DFT results

Formula; Space group; System; Functional; Remark; Result
GePt2Si; Pm; Au substituting for Pt (site 2 of 8), 1/16 substitution; DFT-PBEsol; -; DOS within ~0.4 eV of E_F 0.281 states/eV per atom
Al3CuHf2; R-3m; Pb substituting for Al, 1/12 substitution; DFT (LDA); -; DOS within ~0.4 eV of E_F 0.643 states/eV per atom
AsB2N; C2/m; ε_biaxial = +3%, strain plane (010) in the ordered-cell basis; DFT (LDA); -; DOS within ~0.4 eV of E_F 0.126 states/eV per atom
Ge3Si5W4; Pm; neutral W-site vacancy (site 4 of 4), 24 atoms/cell; DFT-PBEsol; -; DOS within ~0.4 eV of E_F 0.145 states/eV per atom
AsGaInSb; R3m; Se substituting for As, with 25% selenium; DFT-PBEsol; -; DOS within ~0.4 eV of E_F 0.183 states/eV per atom
MoNbS8W2; P3m1; -; rev-vdW-DF2; -; DOS within ~0.4 eV of E_F 0.205 states/eV per atom
PtNiGe2; Pmn21; -; DFT-PBEsol; -; DOS within ~0.4 eV of E_F 0.327 states/eV per atom
TiSi; Cmmm; Sc substituting for Ti, 1 in 16; r2SCAN+SOC; -; DOS within ~0.4 eV of E_F 0.553 states/eV per atom
O8Ru3W; R-3; F substituting for O (next to 3 Ru), with 6.25% fluorine; DFT-PBEsol; -; DOS within ~0.4 eV of E_F 0.584 states/eV per atom
Mg2Mo3O8; P63mc; -; DFT-r2SCAN; doubtful: the cell's symmetry or starting geometry may have kept it from a lower structure; DOS within ~0.4 eV of E_F 0.036 states/eV per atom
famatinite (Cu3S4Sb); -; -; DFT-r2SCAN; -; DOS within ~0.4 eV of E_F 0.220 states/eV per atom
S2Se2TaW; P-6m2; -; DFT-PBE; doubtful; DOS within ~0.4 eV of E_F 0.378 states/eV per atom
CoOs5; R32; -; optB88-vdW; -; DOS within ~0.4 eV of E_F 0.815 states/eV per atom
Si2TiW; P-6m2; Mn substituting for W, 1/9 substitution; DFT-r2SCAN; -; DOS within ~0.4 eV of E_F 0.486 states/eV per atom
NbTaV2O8; Pm; -; DFT-PBE; -; "DOS within ~0.4 eV of E_F 0.397 states/eV per atom; degree of spin polarisation around E_F 75.13 %; largest single-site spin moment (m_max) 1.766 μB"
Ag5Ba; P6/mmm; -; DFT-PBEsol; doubtful; DOS within ~0.4 eV of E_F 0.427 states/eV per atom
CoO4SrY; I4mm; Ca substituting for Sr, 1/5 substitution; DFT-r2SCAN; doubtful: the average over energy may be far from the value at the Fermi level itself, and can even change the other way; DOS within ~0.4 eV of E_F 0.032 states/eV per atom
Al4Mg3; C2/m; Zn substituting for Al (next to 6 Al and 6 Mg), with 8.33% zinc; WC; doubtful: the cells may differ in a second way, such as a distortion that only some of them made, so their differences needn't come from the stated change; DOS within ~0.4 eV of E_F 0.390 states/eV per atom
TiW2; P-3m1; -; DFT-PBEsol; -; DOS within ~0.4 eV of E_F 0.912 states/eV per atom
C4Hf3Ti; Pmmm; W substituting for Ti, 1/4 substitution; DFT-PBE; -; DOS within ~0.4 eV of E_F 0.194 states/eV per atom
1T-titanium diselenide; P-3m1; P substituting for Se, with 25% phosphorus; PBE+D3(BJ); -; DOS within ~0.4 eV of E_F 0.439 states/eV per atom
Si4TaTi; F222; neutral Ti-site vacancy, 36 atoms/cell; DFT-PBEsol; -; DOS within ~0.4 eV of E_F 0.307 states/eV per atom
TaW; Pm; -; DFT (LDA); -; DOS within ~0.4 eV of E_F 0.640 states/eV per atom
Hf5ZrN6; P2/m; neutral Hf vacancy (site 1 of 3), 24-atom cell; vdW-DF2; -; DOS within ~0.4 eV of E_F 0.254 states/eV per atom